First-principles data

Task: estimate the r2SCAN+SOC result for Sr3CaPt6Cu2 (R3m) (remark: doubtful: it includes the strain energy of another functional's geometry).
Answer: alloy formation enthalpy from the R-3m parent compounds Ca2Pt3Cu and Sr2Pt3Cu 4.886 meV/atom